- monoclinic hafnium oxide (P21/c), (In_Hf + S_O) complex, -1 charge state, on the oxygen site with 3 hafnium neighbors between 2.04 and 2.14 Å: r2SCAN Bader charge of Hf (one atom 3.1 Å from the defect's centre) 2.63 e, Bader charge of O (one atom 3.2 Å from the defect's centre) -1.33 e, Bader charge of Hf (one atom 3.3 Å from the defect's centre) 2.55 e, Bader charge of O (one atom 3.4 Å from the defect's centre) -1.35 e, Bader charge of O (mean over 2 atoms 3.5 Å from the defect's centre) -1.35 e, Bader charge of O (mean over 2 atoms 3.8 Å from the defect's centre) -1.30 e